Calculated properties

[PBEsol on HSE06 geometries] alpha-quartz silicon(IV) oxide, nearest-neighbor S_{O}–Sn_{Si} pair, charge +1, spin 1/2, about C1 symmetry, nucleus: S with 1 Si at 2.17 Å and 1 Sn at 2.45 Å, part of the defect and with the most spin: ³³S nuclear quadrupole coupling constant = -23.8 MHz, Voronoi spin population of the atom = 0.718 electrons
[r2SCAN with semicore states] amorphous gallium-zinc oxide (1:1 Ga:Zn), Ga atom (bonded to 4 O at 1.81 to 1.87 Å), defect-free, melt-quenched sample 5 (remark: such values missed their lab check; a learned potential made the glass): quadrupole interaction constant C_Q of the ⁷¹Ga nucleus = 17.4 MHz
[DD-PBE0 on HSE06 geometries] HfO2 (space group Pca21), F on O's site next to La on Hf's site, charge +1, spin 1/2, on the O site with 3 Hf at a mean 2.10 Å, about C1 symmetry, nucleus: Hf with 7 O at 2.03 to 2.26 Å, 4.01 Å from the atom with the most spin (remark: a lower, rearranged state exists; the electron may be partly the host's own): Voronoi spin population of the atom = 0.008 electrons
[LAK on r2SCAN geometries] amorphous indium-gallium oxide (2:1 In:Ga), In atom (bonded to 7 O; 2.73 Å from the defect) at interstitial H (charge +1; as a hydroxyl; nearest metals In at 2.5 Å, In at 2.6 Å, In at 2.7 Å, In at 2.7 Å and Ga at 3.2 Å) (remark: such values missed their lab check, which had only other elements; a learned potential made the glass): ¹¹⁵In nuclear quadrupole coupling constant (C_Q) = -123 MHz
[PBEsol ΔSCF on r2SCAN+rVV10 geometries] clean Cu(110), C atom (in C6H5CoO; bonded to O and Co, and to 2 Cu of the surface) of the adsorbed product of the step CoCp(CO)2 → Co(C5H5)(CO)* + CO*, 0.93 nm⁻² coverage (remark: its lab check passed, but had no case like this; the product may have lower forms): C 1s BE (vs. EF, one-point calibration to experiment) = 285.78 eV
[r2SCAN on HSE06 geometries] baddeleyite (zirconium(IV) oxide), nearest-neighbor Ca_{Zr}–H_{i} pair, charge 0, spin 1/2, about C1 symmetry, nucleus: Zr with 7 O at 2.09 to 2.17 Å, 2.09 Å from the atom with the most spin (remark: this charge is never the stable one): ⁹¹Zr quadrupole coupling constant CQ = -36.6 MHz, Voronoi spin population of the atom = -0.019 electrons
[HISS] As vacancy near the Al2O3/In0.5Ga0.5As(001) interface with As termination, 1.1 Å into the In0.5Ga0.5As from interface 1, the upper As-terminated (001) face of In0.5Ga0.5As against Al2O3, at a site bonded to 1 Al + 1 Ga + 1 In (remark: one site in one model; not converged with the cell's size; the same calculation in HSE06 missed its lab check): (+3/+1) charge transition level above the VBM of In0.5Ga0.5As = 0.39 eV
[r2SCAN ΔSCF on r2SCAN+rVV10 geometries] clean Pt(111), C atom (in C9H15Pt; bonded to 2 H and C, and to Pt of the surface) of the adsorbed product of the step Pt(MeCp)Me3 → C9H15Pt* + H* (Pt(MeCp)Me3 dissociates at a C-H bond of the ring's methyl), 0.94 nm⁻² coverage (remark: not checked against measurements; the program warned about the relaxation's electronic state; the product may have lower forms): core-level C 1s binding-energy shift (relative to C bonded to H, 2 C and Pt in gaseous Pt(MeCp)Me3, C-C 1.43 Å, C-Pt 2.33 Å, after adding the adsorbate-free surface's work function) = -0.33 eV, initial-state part of the C 1s shift (relative to C bonded to H, 2 C and Pt in gaseous Pt(MeCp)Me3, C-C 1.43 Å, C-Pt 2.33 Å, after adding the adsorbate-free surface's work function) = 1.80 eV, final-state (screening) part of the C 1s shift (relative to C bonded to H, 2 C and Pt in gaseous Pt(MeCp)Me3, C-C 1.43 Å, C-Pt 2.33 Å, after adding the adsorbate-free surface's work function) = -2.13 eV
[DFT-r2SCAN] CoSi2 (cobalt disilicide) (space group #225), (111) cleavage with Ga replacing Si atoms at the fracture plane, fluorite-type, 2.05 Ga/nm² (1 per 4 in-plane primitive cells), charge-neutral cell, cleaved between planes 1.53 Å apart, Si-terminated on both sides, Ga in the bulk before cleavage: Ga Bader charge = 0.49 e, shortest Ga-Co interatomic distance = 2.358 Å, out-of-plane expansion at the sheet = 0.01 Å
[a mean-field microkinetic model on optB88-vdW//rev-vdW-DF2 (worse than guessing on published processes)] Mo thermal ALD on Mo(111) with MoOCl4 as the precursor and CH3OH as the co-reactant, doses: 10 Pa for 2 s then 100 Pa for 10 s, with 5 s purges (remark: this model missed its lab check; saturation is unsure, as dense layers rebuild the surface; etching; that may be false, as this functional puts deposition too far uphill): net GPC (Mo, 400 °C) = -27 atoms/nm²
[harmonic transition-state theory on rev-vdW-DF2] the reaction cyclo[C(CH3)(SiCl2)CHCHCHCH]* → cyclo[C(CH3)(SiCl)CHCHCHCH]* + Cl* on Sc/Si-terminated ScSi(010) (axes c < a < b) (remark: this method missed its lab check on barriers; the saddle is mainly another motion than the bond's breaking; further bonds break past the saddle): log10 of the forward rate coefficient in s⁻¹ at 200 °C = 11.4, log10 of the forward rate coefficient in s⁻¹ at 300 °C = 11.7, log10 of the forward rate coefficient in s⁻¹ at 400 °C = 11.8
[rev-vdW-DF2] lone Ta adatom on pristine Ge(100) (asymmetric dimers, p(2×2) periodicity) (remark: the same calculation in r2SCAN+rVV10 missed its lab check on barriers; it lies within the top layers, so is no ordinary adatom): hopping barrier along the easiest diffusion direction = 2.381 eV
[DFT-PBEsol] SnS-type GeS monolayer, uncharged 180° domain wall, at +4% strain along the armchair axis with the other axis held, started between two rows, two walls per 6 cells (remark: not checked against measurements; the wall may be at a saddle, and functionals differ widely): σDW (negative if stripe domains are more stable) = 91.07 meV/Å, ratio of the peak polar displacement between domain walls to that of the monodomain layer = 0.99
[DFT-r2SCAN] non-crystalline In–Ga–Zn oxide with [In]:[Ga]:[Zn] = 4:2:3, In atom (neighbours O at 2.07, 2.12 and 2.20 Å; H at 1.91 Å; nearest metal Zn at 2.66 Å; 1.9 Å from the defect) with the most spin in its sphere at an O vacancy holding one H (charge 0; as H on metal; the missing O was bonded to 2 In and 1 Zn; nearest metals Zn at 1.9 Å, In at 1.9 Å, In at 2.9 Å, In at 2.9 Å and Ga at 3.2 Å) (remark: a learned potential made the glass; this form is never the stable one in HSE06): s contribution to the local spin moment in the PAW sphere = 0.088 electrons, p contribution to the atom's net spin in its projector augmented-wave (PAW) sphere = 0.084 electrons, net spin of d character in the atom's projector augmented-wave sphere = 0.010 electrons
[ωB97X-D3(BJ)] MoO(CH3)Cl3 + Al(CH3)3 → MoO(CH3)2Cl2 + Al(CH3)2Cl ligand-exchange transition state in the gas phase, on the singlet surface: absolute value of the imaginary frequency = 117 1/cm, sum of Hirshfeld atomic charges Σq over the fragment from reactant 1 = 0.04 e
[DFT-r2SCAN] wurtzite gallium mononitride (space group #186), nearest-neighbor Li_{Ga}–Sn_{Ga} pair, lowest-energy configuration for each charge state (remark: the spin is unsure; one charge would lose its carrier to a band; not checked against measurements): (+1/0) donor level above the valence band = -0.02 eV, pressure derivative of the (+1/0) level position above the valence-band maximum = -2 meV/GPa, ∂(E_CBM − ε(+1/0))/∂P = 38 meV/GPa